Simulation summary

compound	case	method	remark	total spin magnetic moment (q = 0) [μB]	minimum bond length at the H atom (H–P bond), charge state 0 [angstrom]	q_IAO(H), charge state 0 [e]	largest Hirshfeld atomic magnetic moment, on In, in charge state 0 [μB]
H interstitial near the interface of pseudomorphic In0.5Ga0.5As with InP(001)	7.0 Å into InP from interface 1, bonded to 1 P in charge state +1 and to 1 In in charge state -1	hybrid DFT (HSE06)	one site in one model	1	1.455	-0.02	0.34